- W4STe7 (P3m1), As substituting for Te (site 1 of 7), 1 in 28: r2SCAN+rVV10 substitution energy 0.7 eV
- MnP-type PdSi (Pnma), magnesium incorporated on the palladium sublattice, 1 in every 16 substituted: MACE-MPA-0 (machine-learned potential) substitution energy 1.4 eV
- chalcopyrite CdSnP2 (I-42d), magnesium incorporated on the tin sublattice, 1 in every 8 substituted: GGA-PBEsol substitution energy 0.8 eV
- cubic Sr2TiAlO6 (Fm-3m), yttrium incorporated on the strontium sublattice, 1 in every 8 substituted: GGA-PBEsol substitution energy -2.7 eV
- orthorhombic KBa4Bi3O (Fmmm), yttrium incorporated on the barium sublattice, 1 in every 16 substituted: MACE-MPA-0 (machine-learned potential) substitution energy 0.3 eV
- tetragonal Fe2GaSi (P4/mmm), cobalt incorporated on the iron sublattice, 1 in every 16 substituted: GGA-PBEsol substitution energy -0.3 eV
- hexagonal NaZnP (P6_3/mmc), aluminum incorporated on the zinc sublattice, 1 in every 8 substituted: r²SCAN substitution energy 1.1 eV
- tetragonal SrCa2Zn2 (P4/mbm), gallium incorporated on the zinc sublattice, 1 in every 12 substituted: BEEF-vdW (remark: doubtful: it includes the strain energy of another functional's geometry) substitution energy -0.3 eV
- Pb2Sn2HgS5 (Cm), Br substituting for S (site 5 of 5), 1 in 15: optPBE-vdW (remark: doubtful: it includes the strain energy of another functional's geometry) substitution energy 0.0 eV
- A15 V3Pt (Pm-3n), copper incorporated on the platinum sublattice, 1 in every 8 substituted: PET-OMat-S (machine-learned potential) substitution energy 1.8 eV
- monoclinic Ni3Sn2 (C2/m), aluminum incorporated on the tin sublattice (6-fold site), 1 in every 12 substituted: HSE substitution energy -0.5 eV
- monoclinic InSbS (C2/m), selenium incorporated on the sulfur sublattice, 1 in every 12 substituted: r2SCAN+D3(BJ)-ATM substitution energy 0.2 eV